Computed values

| Formula | Symmetry | Functional | Resistivity–mean free path product along the worst axis [×10⁻¹⁶ Ω m²] |
|---|---|---|---|
| AlZnAg₂Se₄ | I4̄, tetragonal | r2SCAN+rVV10 | 36.6 |
| Al₄NiNd | Cmcm, orthorhombic | DFT (r2SCAN) | 30.0 |